Tl2MnBr2Cl4 (I4/mmm) by LDA → ΔHf -1.06 eV atom⁻¹